| formula | space group | system | theory | result |
|---|---|---|---|---|
| Zn4SeS3 | P-43m | - | DFT-PBEsol | G_VRH 32.85 GPa; Hill-averaged Young's modulus 86.26 GPa; elastic tensor component C11 103.7 GPa; elastic tensor component C12 63.45 GPa; elastic tensor component C44 45.66 GPa |
| WTiO4 | Cmmm | -1% biaxial strain in the (100) plane | TPSS | density of states N(E) averaged over approximately EF ± 0.2 eV 0.577 states/eV per atom |
| Ga3Al2Sb2As3 | R3m, no. 160 | - | MACE-MPA-0 (machine-learned potential) | bulk modulus 55 GPa |
| SnSiO4 | P21 | +0.5% biaxial strain in the (010) plane | DFT-PBEsol | lattice parameter along the a axis 5.358 Å; b lattice parameter 4.232 Å; lattice parameter c 7.847 Å; calculated density 3.935 g/cm^3; mean distance to the closest neighbouring atom 1.745 Å; shortest Sn nearest-neighbour distance 1.938 Å |